Calculated properties

Formula  Space group  Functional  Remark  Energy of formation [eV/atom]
Ge3SeTe2  C2/m  r2SCAN  -  -0.03
CoZnO2  P-6m2  PBEsol  -  -0.96
MgZrRuIn  F-43m, No. 216  PBEsol  -  -0.18
PbSnSSe  Pmm2, No. 25  PET-OMat-S (machine-learned potential)  -  -0.48
Tm4NiCd  F-43m, No. 216  PBE  -  -0.32
MnFePdNi5  P4/mmm, No. 123  WC  doubtful: it includes the strain energy of another functional's geometry  -0.08
In2Bi  P6/mmm, No. 191  SevenNet-0 (machine-learned potential)  -  0.02
Ge2C  I4/mmm, No. 139  MACE-MPA-0 (machine-learned potential)  doubtful: it includes the strain energy of another functional's geometry  1.35
Sn2GeC  Pm  LDA  -  0.56
ZrSSe  P3m1, No. 156  LDA  -  -1.54
In3GaTe2Se2  P3m1  PBE+D3(BJ)  -  -0.37
TiMoN2  P-6m2, No. 187  optB88-vdW  -  -1.32
TlCu7O4  C2/m, No. 12  MACE-MPA-0 (machine-learned potential)  -  -0.51
La3ScC  Pm-3m, No. 221  PBEsol  -  0.11
InGaAl2Sb4  Cm, No. 8  r2SCAN  -  -0.24
InGaAlP3  P3m1, No. 156  PBE  -  -0.40